Calculated properties

Calculations on the band of the antisymmetric N-H stretch of NH2 bonded to Hf (2 modes per cell) at the reacting site after the step N-Hf(NH2)(NMe2)2* + NH3 → N-Hf(NH2)2(NMe2)* + HNMe2 (earlier: Hf(NMe2)4 binds at N-H and loses NMe2 as HNMe2, then NH3 replaces the grafted group's NMe2 with NH2, releasing HNMe2) on β-Si3N4(0001) surface terminated with 6.0 NH2 and 6.0 NH per nm² (cell area 1.5 nm²) with PBEsol (remark: such values missed their lab check in r2SCAN+rVV10; another conformer than in r2SCAN+rVV10; the product may have lower forms) yield an intensity-weighted centroid of the harmonic frequencies of 3508 cm⁻¹.
With LAK on r²SCAN geometries, we obtain for selenium-doped GaAlAs2 (P-4m2) with [Se_As] = 1.4×10²¹ cm⁻³ (6.25% of that sublattice) (chemically ordered alloy, periodic neutral impurities, r2SCAN lattice of the undoped host, spin-orbit coupling neglected) (remark: the same calculation in HSE06 missed its lab check) a theoretical electron-induced band gap change in the pristine host (jellium model, equal carrier density) of -0.005 eV.
With CCSD(T)//ωB97X-D3(BJ), we obtain for the gas-phase dissociative electron attachment e⁻ + Bi(NMe2)3 → Bi(NMe2)2⁻ + NMe2 (remark: not checked against measurements) a thermodynamic threshold (T = 0 K) of 0.65 eV.
With r²SCAN on HSE06 geometries, we obtain for Cr on Al's site in α-Al2O3 (space group R-3c) (charge +2, spin 1/2, about C1 symmetry, nucleus: O with 3 Al at 1.88 to 2.02 Å and 1 Cr at 1.96 Å, 1.96 Å from the atom with the most spin) (remark: in a test radical the isotropic part was over 25% off the all-electron value) a Fermi contact hyperfine coupling a_iso of ¹⁷O of -2.85 MHz and an anisotropic part b of the ¹⁷O hyperfine interaction (A∥ = a_iso + 2b) of -4.22 MHz.
Calculations on the gas-phase ion-pair formation e⁻ + La(OH)(OEt)2 → La(OEt)2⁺ + OH⁻ + e⁻ with r²SCAN-D4//ωB97X-D3(BJ) (remark: not checked against measurements) yield a thermodynamic threshold (T = 0 K) of 8.09 eV.
Calculations on the gas-phase ion-pair formation e⁻ + Ru(CO)4(py) → Ru(CO)4⁻ + pyridine⁺ + e⁻ (py: pyridine) with ωB97M-V//ωB97X-D3(BJ) (remark: not checked against measurements) yield a thermodynamic threshold (T = 0 K) of 8.45 eV.
Calculations on Al(N(CH3)2)3 adsorbed on Al-terminated θ-CuAl2(001) precovered with 21.9 Cu per nm² (surface cell area 1.83 nm²) with rev-vdW-DF2 (remark: this method missed its lab check on clean surfaces; the surface itself rearranges; the layer has a lower arrangement that the search missed; the layer is metastable) yield an energy of adsorption (negative = exothermic) of -2.98 eV and a change in adsorption energy relative to the clean surface (positive = weaker binding) of -0.29 eV.
Calculations on cleavage of Si3H8* into SiH3SiHSiH3* and H* on CsCl-structured RuSi(110) with Ru/Si termination and 7.2 preadsorbed Cl per nm² (surface cell area 0.97 nm²) with harmonic transition-state theory on RPBE//rev-vdW-DF2 (remark: the surface itself rearranges; the layer rearranges into a higher form than its reference, and a lower one may exist; an adsorbate has partly split; an adsorbed state may be short-lived; the barrier may be too high, as the path starts above the reactants' lowest state) yield a log10 of the reverse rate constant in s⁻¹ at 300 °C, per site at unit coverages of 5.1.
Calculations on Te_As–V_Ga in ZB GaAs (charge -1, spin 1/2, about Cs symmetry, nucleus: As with 4 Ga at 2.45 to 2.47 Å, 4.05 Å from the atom with the most spin) with HSE06 (remark: sensitive to the k-mesh; the isotropic part lacks core polarization; in a test radical the isotropic part was over 25% off the all-electron value) yield an arsenic-75 hyperfine tensor eigenvalue with the smallest absolute value of 2.69 MHz, a principal HFCC A(⁷⁵As), intermediate in magnitude of 3.26 MHz and a largest-magnitude principal value of the ⁷⁵As hyperfine tensor of 48.9 MHz.
With r2SCAN, we obtain for Li on Ga's site next to interstitial F in wurtzite GaN (space group P63mc) (net spin 0 μB at charge -1 and 1 μB at charge -2) (remark: a lower electronic state was found; such energies were too low in their lab check) a vertical electron photoionization energy of the defect in charge state -2 of 2.30 eV and a vertical luminescence energy for valence-band hole capture, initial defect charge -2 of 0.07 eV.
Calculations on the etch step (*Ge)2(*SiH)Ge(OH) + H2O(g) + H2O(g) → (*Ge)(*SiH)Ge(OH)2 + *GeH + H2O(g) (H2O breaking the Ge-Ge back bond, with a second H2O as the proton's relay) on (2×1) Si0.5Ge0.5(100) with one hydrogen atom chemisorbed on each atom of the surface dimers (1.22 nm² surface cell) with r²SCAN+rVV10 (remark: its k-points omit Γ, so the gap may be too wide; one random arrangement of the alloy) yield a bottom of the slab's unoccupied states relative to vacuum at the end of the step, with any evolved gas removed of -3.29 eV.
Calculations on the band of the rock of GeH3 bonded to Ge (2 modes per cell) at the reacting site after the step GeH4(g) → GeH3* + H* (at two bonded surface atoms (bare Ge and bare Ge)) on otherwise hydrogen-covered silicon (110) face (cell area 1.3 nm²) with r²SCAN+rVV10 (remark: the product may have lower forms) yield an intensity-weighted centroid of the harmonic frequencies of 472 cm⁻¹ and a harmonic wavenumber after deuteration (H → D) of 345 cm⁻¹.